* BaNiSn4 (Cmcm): r2SCAN meta-GGA volume 25.6 Å³/atom
* orthorhombic In₃AsSe₂I₂ (Imm2, no. 44): r²SCAN+rVV10 volume 33.3 Å³/atom
* orthorhombic AgGaTeSe (I2₁2₁2₁, no. 24): r²SCAN+rVV10 volume 27.2 Å³/atom
* trigonal Na₃Y₂SbO₄ (P3̄m1, no. 164): r2SCAN meta-GGA volume 16.3 Å³/atom
* Hf6OsAl2 (P-62m): r2SCAN meta-GGA volume 20.0 Å³/atom
* cubic Hf₃Ni₃Sb₄ (I4̄3d, no. 220): r2SCAN meta-GGA volume 18.5 Å³/atom
* orthorhombic Sc₂TiPt₃ (Immm, no. 71): GGA-PBEsol volume 17.2 Å³/atom
* hexagonal ScTa₂AlC₂ (P6₃/mmc, no. 194): GGA-PBEsol volume 13.6 Å³/atom